Calculations on ordered K<sub>0.25</sub>Na<sub>0.75</sub>HS (space group P1) with PBEsol (remark: doubtful) yield a hole conductivity effective mass (directional harmonic mean) of 2.214 m0.

Calculations on Cu2Ga4P2Se3S (space group C2) with r2SCAN+D3(BJ)-ATM yield a hole conductivity effective mass (directional harmonic mean) of 0.296 m0 and a mixing enthalpy with respect to I-4m2 CuGa<sub>2</sub>PSe<sub>2</sub> and I-4m2 CuGa<sub>2</sub>PS<sub>2</sub> of 0.299 meV atom⁻¹.

Calculations on Cu<sub>3</sub>AgAl<sub>4</sub>O<sub>8</sub> (space group R-3m) with LDA yield a hole conductivity effective mass (directional harmonic mean) of 1.081 m0.

With LDA, we obtain for Sr<sub>2</sub>AlBiO<sub>6</sub> (space group I4/m) (remark: doubtful) a hole conductivity effective mass (directional harmonic mean) of 1.257 m0.

Calculations on Pb6S5Te (space group P2/m) with r2SCAN+rVV10 (remark: doubtful) yield a hole conductivity effective mass (directional harmonic mean) of 0.126 m0.

With LDA+U, we obtain for a 2D slab of LiCrBr<sub>4</sub> (space group P2/m) (1 layer) a hole conductivity effective mass (directional harmonic mean) of 0.831 m0 and a highest spin moment of any atom of 3.195 Bohr magnetons.

Calculations on a 2D slab of Sn<sub>2</sub>InSbTe<sub>5</sub> (space group Cmc2<sub>1</sub>) (1 layer) with vdW-DF-C09 yield a hole conductivity effective mass (directional harmonic mean) of 0.630 m0.

Calculations on a 2D slab of lead(II) oxide (PbO) (space group Pnma) (1 layer) with LAK yield a hole conductivity effective mass (directional harmonic mean) of 0.604 m0.

With r2SCAN, we obtain for AgCuAl<sub>2</sub>Se<sub>4</sub> (space group Amm2) a hole conductivity effective mass (directional harmonic mean) of 0.502 m0, a modulus of rigidity (Hill average) of 21.74 GPa, a Hill-averaged Young's modulus of 58.72 GPa, a ν (Hill average) of 0.350, a polycrystalline longitudinal sound velocity of 4.403 km s⁻¹ and a v<sub>t</sub> (polycrystal) of 2.113 km s⁻¹.

Calculations on AgAs<sub>2</sub> (space group P2<sub>1</sub>/c) with LDA yield a hole conductivity effective mass (directional harmonic mean) of 0.372 m0.

With r2SCAN, we obtain for Rb<sub>2</sub>NaAs (space group P6<sub>3</sub>/mmc) a hole conductivity effective mass (directional harmonic mean) of 0.998 m0.

Calculations on silver zinc tin sulfide (Ag<sub>2</sub>ZnSnS<sub>4</sub>) (space group Pmc2<sub>1</sub>) with PBEsol+D3 (remark: doubtful: the gap is so narrow that the bands may be inverted) yield a hole conductivity effective mass (directional harmonic mean) of 0.242 m0.